Simulation summary

TiClF (P63/mmc), (11-20) face, slab thickness = 4.0 Å
functional: LDA
average DOS within approximately ±0.2 eV of the Fermi level: 1.335 states/eV per atom
spin polarization around the Fermi energy: 74.76 %
largest single-site spin moment (m_max): 0.736 μB

ordered Sn0.25Si0.75O2 (Cmmm)
functional: AM05
theoretical widest DOS gap near the Fermi level EF: 2.823 eV
theoretical energy of the lowest unoccupied state relative to the highest occupied state: 2.823 eV

wurtzite boron nitride, carbon incorporated on the nitrogen sublattice (CN), 1/18 substitution
functional: r2SCAN+D3(BJ)
theoretical widest DOS gap near the Fermi level EF: 5.197 eV
theoretical energy of the lowest unoccupied state relative to the highest occupied state: 0.000 eV
experimental value: undoped BN (hexagonal, P63/mmc): band gap 6.0 eV

WMoN (I-4m2), (100) surface, 4.2 Å film
functional: rSCAN
vacuum work function: 4.09 eV

cupric oxide (P42/mmc), (101) face, slab thickness = 5.0 Å
functional: PBE+D3(BJ)
remark: doubtful: it includes the strain energy of another functional's geometry
surface energy σ: 0.90 J m-2

Si2CGe (P3m1), (11-20) face, slab thickness = 8.7 Å
functional: GGA-PBEsol
average nearest-neighbor distance: 1.997 Å
height difference between the highest and lowest nuclei in the film: 8.642 Å
shortest interatomic distance: 1.795 Å

Co3Fe3P4 (Pmm2)
functional: r²SCAN
average DOS within approximately ±0.4 eV of the Fermi level: 0.559 states/eV per atom
spin polarization around the Fermi energy: -57.29 %
largest single-site spin moment (m_max): 2.022 μB

Ni2Cl3Br (C2/m), sheet, 1 layer
functional: rev-vdW-DF2
hole eff. mass (directional harmonic avg.): 0.828 m₀
largest single-site spin moment (m_max): 1.425 μB

beta-GaSe (P63/mmc), As substituting for Se, 1 in 16
functional: PBE+D3(BJ)
lattice constant a: 3.795 Å
cell length c: 15.62 Å
doped-site bond distance d_avg, averaged over the 3 nearest neighbours: 2.415 Å
relative change in volume per atom: -0.948 %

In4Ga4As6SbP (Pm)
functional: GGA-PBEsol
theoretical band gap Eg: 0.00 eV

TiO2-II (Pbcn), (100) surface, 9.1 Å film
functional: revTPSS
CBM depth below vacuum: 5.24 eV
experimental value: TiO2 (phase not stated): electron affinity 4 eV

vanadium disulfide (P-3m1), atomically thin sheet, number of layers: 3
functional: PBE+D3(BJ)
vacuum work function: 5.50 eV

luzonite Al0.25Ga0.75As, neutral missing aluminum atom (VAl), relative to the pure elements, supercell of 64 atoms
functional: PET-OMat-S (machine-learned potential)
E_f: 3.09 eV

Ge2Sb2Se5 (P-3m1), atomically thin sheet, 1-layer-thick film
functional: HSE06@PBE
theoretical direct gap Eg,dir: 0.926 eV

rutile vanadium dioxide, (100) face, slab thickness = 4.5 Å
functional: r²SCAN
remark: doubtful: it includes the strain energy of another functional's geometry
surface energy σ: 1.02 J m-2

Cd3SeTe2 (P3m1), (11-20) surface, 6.7 Å film
functional: LDA
CBM depth below vacuum: 4.11 eV